Simulation summary

Compound  Space group  System  Method  Remark  Result
isolated neutral B–Tl atom pair  -  lowest-energy state found, with respect to the isolated atoms  scalar-relativistic LDA  not checked against measurements  interaction energy at a separation of 0.2 Å 6428.0 eV; interaction energy at a separation of 0.25 Å 3983.7 eV; interaction energy at a separation of 0.3 Å 2624.2 eV; interaction energy at a separation of 0.35 Å 1784.5 eV; interaction energy at a separation of 0.4 Å 1250.4 eV; interaction energy at a separation of 0.45 Å 903.4 eV
Cu(111) surface carrying 6.1 adsorbed oxygen atoms per nm², with no termination before adsorption  -  reaction H2O(g) → O(surface) + H2(g), 0.66 nm² supercell  r2SCAN+rVV10  this method missed its lab check  coverage-averaged reaction energy, 0 → this coverage 0.70 eV
bare monoclinic HfO2(-111)  -  etch step *HfBr + HBr(g) → *HfBr-Br + H (on 1 O) (HBr splitting its H-Br bond; once the site has reacted with 1 HBr), 1.31 nm² cell  RPBE//r2SCAN+rVV10  not checked against measurements; the saddle may be that of another motion  E$_{TS}$ − E$_{intermediate}$ 0.37 eV; TS energy relative to separated reactants 0.12 eV
clean Si0.25Ge0.75(001)-2×1  -  band of the wag of SiH2 bonded to two Si (mixed with the twist of SiH2 bonded to two Si; one mode per cell) at the reacting site after the step Si2H6(g) → Si2H5* + H* (at the two atoms of one dimer (bare Si and bare Si)), 2.5 nm² cell  r2SCAN+rVV10  the product may have lower forms  harmonic normal-mode frequency 671 cm⁻¹
amorphous Ta2O5 with 4.7 OH per nm²  -  reaction OH* + BuSH → SBu* + H2O (BuSH = butanethiol), 1.27 nm² cell, gas at 10 Pa  transition-state theory on rev-vdW-DF2//r2SCAN+rVV10  this method missed its lab check on sticking probabilities; a lower path may exist; one patch of a glass that a learned potential made; the slab has a lower form  Arrhenius activation energy at 250 °C, relative to the adsorbed state 1.02 eV; log10 of the rate constant from the adsorbed state in s⁻¹ at 250 °C 2.5; log10 of the backward rate constant (s⁻¹) at 250 °C 7.5; decadic logarithm of the reaction probability per incident molecule at 250 °C -5.9
Cu$_2$O(100) with 5.6 bridging OH/nm² (model of native copper oxide)  -  reaction Ru(EtCp)2 → C14H17Ru* + H* (by C-H scission; Ru(EtCp)2 = bis(ethylcyclopentadienyl)ruthenium) at a full inhibitor layer of acetic acid (bound by AcOH + OH* → C2H3O2* + H2O; 5.6 per nm²), surface cell area 1.43 nm²  HSE06-D3(BJ)//r2SCAN+rVV10  not checked against measurements; a higher saddle may lie on the way; other bonds change too  TS energy relative to separated reactants 3.14 eV; activation energy from the adsorbed state 3.80 eV; ΔE‡ shift of the TS level by the inhibitor (inhibited − uninhibited, best site on each) 2.70 eV
wurtzite AlN  P63mc  Re on Al's site  r2SCAN  -  d$_{min}$(Re–N), q = 0 2.01 Å; off-centre displacement of the Re atom at charge 0 0.40 Å; d$_{min}$(Re–N), q = -1 2.08 Å; off-centre displacement of the Re atom at charge -1 0.18 Å; d$_{min}$(Re–N), q = -2 1.89 Å; off-centre displacement of the Re atom at charge -2 0.65 Å
non-crystalline In–Ga–Zn oxide with [In]:[Ga]:[Zn] = 1:1:4  -  O atom (neighbours Ga at 1.87 Å (which has 4 O), Zn at 2.04 Å (4 O), In at 2.18 Å (5 O), Zn at 2.23 Å (5 O)), non-defective cell, melt-quench realization 3, spectrum broadened by 1 eV, photon energies calibrated using the experimental ZnO peak  r2SCAN with half a core hole  not checked against measurements; a learned potential made the glass  O K-edge XAS peak cross-section (1st of 4 peaks) 0.89 Mb; cross section at the 2nd of 4 maxima in the O K-edge NEXAFS 1.23 Mb; σ$_{peak}$ (O K-edge XAS, peak 3 of 4) 1.28 Mb; cross section at the 4th of 4 maxima in the O K-edge XANES 0.56 Mb
short-circuited metal-insulator-metal stack of hexagonal wurtzite AlN(0001) with IrO$_2$-terminated SrIrO$_3$(001) on both sides  -  8 cation planes thick, cubic perovskite SrIrO3 strained to fit the film, single domain  PBEsol on r2SCAN+rVV10 geometries  not checked against measurements; an electrode reconstructed; an interface reacted  out-of-plane electric field E$_z$ inside the film (negative if antiparallel to P) -2.6 MV/cm
indium zinc oxide (amorphous, 1 In per 3 Zn)  -  O atom (bonded to 4 Zn at 1.93 to 2.01 Å), sample 2, generated by quenching, no defect introduced  r2SCAN  such values missed their lab check; a learned potential made the glass  ¹⁷O quadrupole coupling constant (C_Q) 2.15 MHz; EFG asymmetry parameter η 0.64
the aqueous cleavage of the Ga-Sb bond of GaCl2(H2O)-SbH2 (a cluster model of GaSb) by H3PO4  -  3 further explicit waters, etchant at 1 mol/L, direct path with no adduct  ωB97M-V/SMD//B3LYP-D4  this method missed its lab check; includes the metal's uptake of water; the metal may hold too few waters  reactant complex (RC) electronic energy relative to infinitely separated reactants -58.3 kJ/mol; electronic energy of the transition state relative to the separated reactants (Ga-O forms, Ga-Sb breaks and 2 H transfers) 49.8 kJ/mol; electronic energy change from the isolated reactants to the product complex -52.3 kJ/mol
clean Mo(110)  -  reaction Mo(PhEt)2 → C16H19Mo* + H* (by C-H scission; Mo(PhEt)2 = bis(ethylbenzene)molybdenum) at a full inhibitor layer of acetic acid (bound by AcOH → C2H3O* + O* + ½ H2; 3.9 per nm²), less one molecule per cell,, 10 Pa gas pressure, 1.54 nm² cell  transition-state theory on r2SCAN+rVV10  not checked against measurements; an unconfirmed saddle; the adsorbed precursor is ionized, so this holds only at about one per cell; the inhibitors move aside, over an unknown barrier; with estimated vibrations  Arrhenius activation energy at 250 °C, relative to the adsorbed state 0.15 eV; log10 of the forward prefactor in s⁻¹ at 250 °C, with the adsorbed state as the initial state 12.5; log10 of the rate constant from the adsorbed state in s⁻¹ at 250 °C 11.0
non-crystalline In–Ga–Zn oxide with [In]:[Ga]:[Zn] = 1:1:2  -  O atom (bonded to 1 In, 1 Ga and 2 Zn; 3.13 Å from the defect) at interstitial H (charge -1; as a hydroxyl; nearest metals Zn at 2.3 Å, Zn at 2.3 Å, Ga at 2.5 Å, Ga at 2.8 Å and In at 3.0 Å)  r2SCAN  such values missed their lab check; a learned potential made the glass; metals trap two of the electrons, and in HSE06 such forms are almost never as stable as charge +1  ¹⁷O quadrupole coupling constant (C_Q) -2.04 MHz; EFG asymmetry parameter η 0.35
gaseous CH2P(O)(OH)2  -  -  ωB97M-V//ωB97X-D3(BJ)  not checked against measurements  adiabatic ionization potential with rearrangement of the cation 8.13 eV
amorphous InGaZnO$_4$ with a low mass density of 5.53 g cm⁻³  -  Ga atom (bonded to 4 O; 3.24 Å from the defect) at interstitial H (charge +1; as a hydroxyl; nearest metals Zn at 2.6 Å, In at 2.7 Å, In at 2.8 Å, Ga at 3.2 Å and Ga at 3.2 Å)  r2SCAN  not checked against measurements; a learned potential made the glass; includes a lasting rearrangement of the glass; without the cell's charged background, about 0.2 eV higher per unit of positive charge; with the core hole its sign may differ  Ga 1s XPS binding energy shift (initial-state approximation) referenced to the mean of all Ga sites in the defect-free film -0.21 eV; initial-state Ga 1s core-level binding energy shift relative to the same atom in the defect-free structure 0.05 eV
zinc- and silicon-codoped wurtzite AlN, with 8.33% and 8.33% of cation sites occupied, respectively  -  (0001) growth plane, -2% biaxial strain, disorder represented by a single quasi-random Al$_{40}$Zn$_4$Si$_4$N$_{48}$ supercell  r2SCAN+rVV10  -  effective number of nearest neighbors of N 3.9; mean interatomic distance from N to its bonded neighbors 1.860 Å
the reactant complex of the gas-phase protolysis MoO2I2 + N2H4 → MoO2(NH2NH)I + HI  -  singlet  r2SCAN-D4//ωB97X-D3(BJ)  not checked against measurements  ΔH_298 with respect to the isolated reactants -69.4 kJ/mol
non-crystalline In–Ga–Zn oxide with [In]:[Ga]:[Zn] = 5:1:6  -  O atom (bonded to 2 In and 2 Zn; 3.49 Å from the defect) at interstitial H (charge +1; as a hydroxyl; nearest metals Zn at 2.2 Å, Zn at 2.3 Å, Zn at 2.4 Å, In at 2.8 Å and In at 2.9 Å)  HSE06 on r2SCAN geometries  such values missed their lab check; a learned potential made the glass  ¹⁷O quadrupole coupling constant (C_Q) -2.70 MHz
dissociative (e,2e) reaction of gas-phase TaHCl$_3$ leading to neutral TaHCl$_2$ and the Cl⁺ ion  -  -  ωB97M-V//ωB97X-D3(BJ)  not checked against measurements  thermodynamic threshold energy at 0 K 17.58 eV
an O vacancy near the interface of SiO2 on 4H-SiC(11-20)  -  4.0 Å into the amorphous SiO2 from interface 2, at a site bonded to 2 Si  HSE06  one site in one model  total spin moment in charge state +2 0.00 μ_B; shortest Si···Si separation across the vacancy, charge state +2 4.51 Å
cubic InP  F-43m, no. 216  substitutional H impurity at the P site, charge-neutral defect, H relaxed from the lattice site to an interstitial-like position next to a vacancy  HSE06  -  length of each of the 2 shortest H–In contacts, counting neighbors of H and of its unrelaxed position 2.02 Å; k$_{stretch}$(H–In) for the 2 nearest In neighbouring H or its starting site 0.7 eV/Å²; d(H–In) for the 3rd–4th closest In atoms among the neighbours of H and of its original site 3.31 Å; stretching constant k(H–In) for the 3rd–4th nearest In among atoms neighboring H or its starting site 0.1 eV/Å²
gas-phase reaction RuCpH(CO)2 → RuCp(CO)2 + H  -  -  a collision-limit estimate on ωB97M-V//PBE0-D3(BJ)  not checked against measurements  log₁₀ of the upper-bound high-pressure-limit rate coefficient in s⁻¹ at 200 °C -17.7; log₁₀ of the upper-bound high-pressure-limit rate coefficient in s⁻¹ at 300 °C -11.7; log₁₀ of the upper-bound high-pressure-limit rate coefficient in s⁻¹ at 400 °C -7.5
Ag  Fm-3m, no. 225  kink in a step parallel to the [011] direction on the (100) facet, no reconstruction, (29 -5 3) vicinal surface with 10.4 Å wide terraces and a kink-kink distance of 11.5 Å, average for 8-fold coordinated Ag atoms (neighbors within 3.44 Å)  PBEsol  -  outward relaxation perpendicular to the vicinal surface relative to the bulk-terminated position -0.04 Å; mean bond strain with respect to the bulk crystal -0.8 %; centre of gravity of the occupied d states referenced to the Fermi energy -4.06 eV
indium gallium oxide (amorphous, 2 In per 1 Ga)  -  O atom (bonded to 4 In; 3.23 Å from the defect) at an O vacancy holding one H (charge -1; as H on metal; the missing O was bonded to 2 In and 1 Ga; nearest metals In at 1.8 Å, In at 2.2 Å, Ga at 2.9 Å, Ga at 3.2 Å and Ga at 3.2 Å)  HSE06 on r2SCAN geometries  such values missed their lab check; a learned potential made the glass; it may ionize in a larger cell; metals trap two of the electrons, and in HSE06 such forms are almost never as stable as charge +1  ¹⁷O quadrupole coupling constant (C_Q) 2.20 MHz